Simulation summary

[hybrid DFT (HSE06)] cubic Y2O3 in Ia-3, Hf on Y's site next to a vacancy of Y, charge -1, spin 1/2, on the Y site with 6 O at a mean 2.28 Å and the Y site with 6 O at a mean 2.28 Å, about C1 symmetry, nucleus: Y with 6 O at 2.23 to 2.32 Å, 2.3 Å from the atom with the most spin (remark: this charge is never the stable one; the isotropic part lacks core polarization): smallest-magnitude principal component of A(⁸⁹Y) = 5.65 MHz, ⁸⁹Y principal hyperfine coupling constant (intermediate in magnitude) = 6.78 MHz, largest-magnitude principal value of the ⁸⁹Y hyperfine tensor = 7.07 MHz